DFT results

Task: estimate the HSE06 result for Cs2Te3 in Pnma.
Answer: calculated band gap 1.41 eV

Q: What does G0W0 with spin-orbit coupling give for hexagonal HgWSe2 in P-6m2, hexagonal?
A: The calculated band gap is 1.14 eV.

Task: estimate the HSE06 result for alpha-MnS.
Answer: calculated band gap 2.82 eV

Task: estimate the HSE06 result for Ca3SnTe4 in R-3m.
Answer: calculated band gap 1.86 eV

Task: estimate the r2SCAN result for trigonal TiTa14V3C9 in P3, trigonal.
Answer: calculated band gap 0.00 eV

Task: estimate the r2SCAN result for LiPd2Ga in I4/mmm.
Answer: calculated band gap 0.00 eV

Task: estimate the DD-r²SCANH with spin-orbit coupling result for Cs2NaAs3O9 in P21/c.
Answer: calculated band gap 7.58 eV

Task: estimate the HSE06 result for orthorhombic Ba2InUS6 in Pmn2_1, orthorhombic.
Answer: calculated band gap 2.14 eV

Q: What does HSEsol give for triclinic CsYSnS4 in P-1, triclinic?
A: The calculated band gap is 2.52 eV.

Q: What does HSE06 give for monoclinic NaCu2SiS2F3 in P2, monoclinic?
A: The calculated band gap is 2.06 eV.

Task: estimate the HSE06 result for tetragonal Ga3AlP4 in I-42m, tetragonal.
Answer: calculated band gap 2.29 eV

Q: What does r2SCAN give for orthorhombic Ag2SiO3 in Cmc2_1, orthorhombic?
A: The calculated band gap is 0.68 eV.

Task: estimate the HSE06 result for melilite-type Y2Be2SiO7.
Answer: calculated band gap 7.00 eV

Q: What does r²SCAN+rVV10 give for monoclinic Ga3W2Mo2Se11 in C2, monoclinic?
A: The calculated band gap is 1.25 eV.

Q: What does r2SCAN give for monoclinic Y4ZrRuRhN in Cc, monoclinic?
A: The calculated band gap is 0.00 eV.

Task: estimate the r²SCAN+rVV10 result for tetragonal GeSiS4 in I-4, tetragonal.
Answer: calculated band gap 2.69 eV